First-principles data

Q: What does SevenNet-0 (machine-learned potential) give for Cu₂TiTe₃ (copper titanium telluride) (Imm2, #44)?
A: The lowest zone-center optical phonon frequency (negative if imaginary) is 39.14 cm⁻¹.

Task: estimate the rigid-ion Morse (force field) result for NiAs-type BaO.
Answer: lowest zone-center optical phonon frequency (negative if imaginary) 85.12 cm⁻¹

Q: What does PET-OMat-S (machine-learned potential) give for intermetallic NiIr₇ (Fm3̄m, #225)?
A: The lowest zone-center optical phonon frequency (negative if imaginary) is 83.65 cm⁻¹.

Q: What does MACE-MPA-0 (machine-learned potential) give for cubic antiperovskite Ca₃GeO (Pm3̄m, #221) (pressure: 4 GPa)?
A: The lowest zone-center optical phonon frequency (negative if imaginary) is 107.6 cm⁻¹.

Task: estimate the r2SCAN result for BaPdPt₂O₆ (barium palladium platinum oxide) (Cmmm, #65) (lattice fixed to that of SrPdPt₂O₆).
Answer: lowest zone-center optical phonon frequency (negative if imaginary) 64.42 cm⁻¹

Task: estimate the SevenNet-0 (machine-learned potential) result for Al₅Sb₃As₂ (Cm, #8) ((001)-plane biaxial strain: +1.5%).
Answer: lowest zone-center optical phonon frequency (negative if imaginary) 64.80 cm⁻¹

Q: What does PET-OMAD-S (machine-learned potential) give for Al₂In₃P₄As (Imm2, #44)?
A: The lowest zone-center optical phonon frequency (negative if imaginary) is 50.68 cm⁻¹, the isotropic average of the lattice thermal conductivity tensor at room temperature is 19.37 W m-1 K-1 and the lattice thermal conductivity (κ_xx + κ_yy + κ_zz)/3 at room temperature with one isotope per element is 19.41 W m-1 K-1.

Task: estimate the r2SCAN+D3(BJ)-ATM result for NaN₃ (sodium nitride) (I4/mcm, #140).
Answer: lowest zone-center optical phonon frequency (negative if imaginary) 133.3 cm⁻¹, mean high-frequency relative permittivity 2.730, direction-averaged n(0) 1.652 and n_e − n_o -0.299
When NaN3 (R-3m) is measured, the electronic permittivity is 2.2, the refractive index is 1.52 (along c) and the size of the birefringence is 0.36 (at 589 nm).

Task: estimate the r2SCAN result for Pb₄GeS₃Se₂ (I4mm, #107).
Answer: lowest zone-center optical phonon frequency (negative if imaginary) -112.8 cm⁻¹

Q: What does PBEsol give for In₂GaAl₂Sb₅ (indium gallium aluminum antimonide) (I4̄m2, #119)?
A: The lowest zone-center optical phonon frequency (negative if imaginary) is 35.78 cm⁻¹.

Q: What does LDA give for KHfF₅ (potassium hafnium fluoride) (Immm, #71)?
A: The lowest zone-center optical phonon frequency (negative if imaginary) is -34.46 cm⁻¹.

Task: estimate the PBEsol result for intermetallic WMoRu₅Cu (Amm2, #38).
Answer: lowest zone-center optical phonon frequency (negative if imaginary) 108.4 cm⁻¹, electron-phonon coupling constant λ 0.391 and electronic MFP λ_e (T = 300 K) 5.354 nm